Computed values

r²SCAN+rVV10 predicts that the reaction MoO2Cl2 → MoO2Cl* + Cl* at a full inhibitor layer of 3-hexyne (bound by hexyne → C6H9* + ½ H2; 3.0 per nm²) on bare Pt(111) surface (slab cell with a surface area of 1.67 nm²) (remark: an unconfirmed saddle) has a transition-state Mo–Cl distance (reacting atoms) of 3.42 Å, a transition-state Mo–Pt distance (reacting atoms) of 3.19 Å and a transition-state Cl–Pt distance (reacting atoms) of 2.68 Å.

r²SCAN+rVV10 predicts that the reaction MoCl5 → MoCl4* + Cl* at a full inhibitor layer of 1,2,4-triazole (bound by triazole → C2H3N3*; 2.7 per nm²) on bare W(110) surface (slab cell with a surface area of 1.48 nm²) (remark: an unconfirmed saddle; the inhibitors move aside, over an unknown barrier) has a transition-state Mo–Cl distance (reacting atoms) of 3.12 Å, a transition-state Mo–W distance (reacting atoms) of 2.94 Å and a transition-state Cl–W distance (reacting atoms) of 3.31 Å.

r²SCAN+rVV10 gives the reaction MoO2Cl2 → MoO2Cl* + Cl* at a full inhibitor layer of acetylacetone (enol) (bound by Hacac → C5H7O2* + ½ H2; 3.4 per nm²), less one molecule per cell, on TiN (100), bare (slab cell with a surface area of 1.78 nm²) (remark: its electronic state is in doubt) a transition-state Mo–Cl distance (reacting atoms) of 3.20 Å, a transition-state Mo–Ti distance (reacting atoms) of 2.57 Å and a transition-state Cl–Ti distance (reacting atoms) of 2.87 Å.

r²SCAN+rVV10 predicts that the reaction MoCl5 → MoCl4* + Cl* at a full inhibitor layer of imidazole (bound by imidazole → C3H3N2* + ½ H2; 5.9 per nm²) on bare Mo(110) surface (slab cell with a surface area of 1.54 nm²) has a transition-state Mo-Cl distance of the reacting pairs, shorter of the two of 2.90 Å and a longer reacting Mo–Cl bond distance at the saddle point of 3.12 Å.